Task: estimate the DFT (r2SCAN) result for interstitial H (charge +1) in amorphous InGaZnO4 (remark: not checked against measurements; a learned potential made the glass; without the cell's charged background, about 0.2 eV higher per unit of positive charge; with the core hole its sign may differ; some sites aren't minima in HSE06; some sites include a lasting rearrangement of the glass).
Answer: site-averaged initial-state chemical shift of the O 1s binding energy (mean for O up to 4 Å from the defect, OH groups excluded, relative to their own defect-free values, 61 defect sites) 0.09 eV, initial-state O 1s BE shift (avg. over non-OH O within 4 Å of the defect vs. same atoms without it, min. of 61 sites) -0.31 eV and initial-state O 1s BE shift (avg. over non-OH O within 4 Å of the defect vs. same atoms without it, max. of 61 sites) 0.23 eV